{"compound": "ABC-type thermal ALD of Rh on Rh(100) (A = Rh(CH2CHCH2)(CO)2, B = O3, C = H2)", "system": "doses: 10 Pa for 2 s then 100 Pa for 10 s then 100 Pa for 10 s, with 5 s purges", "method": "a mean-field microkinetic model on RPBE//rev-vdW-DF2 (worse than guessing on published processes)", "remark": "this model missed its lab check; the model has no sink for the precursor's carbon, so any that stays limits growth; saturation is unsure, as dense layers rebuild the surface; self-limited growth", "net Rh growth per cycle at 100 °C [atoms/nm²]": 2.4, "net Rh growth per cycle at 200 °C [atoms/nm²]": 3.6, "net Rh growth per cycle at 300 °C [atoms/nm²]": 3.5}